Formula & Case & Functional & Remark & Intensity-weighted band center in the harmonic approximation [cm^-1] \\
\hline
a-SiO$_2$ surface at a coverage of 4.1 OH/nm² & band of the symmetric C-H stretch of CH3 bonded to C (2 modes per cell) at the reacting site before the step O-H* + (O)2Hf(NEtMe)2* → (O)3Hf(NEtMe)* + HNEtMe (earlier: Hf(NEtMe)4 binds at O-H and loses NEtMe as HNEtMe, then the grafted group loses NEtMe as HNEtMe to another O-H), slab model with a cell area of 1.5 nm² & PBEsol & such values missed their lab check in r2SCAN+rVV10; one small patch, and a learned potential made the glass & 2931 \\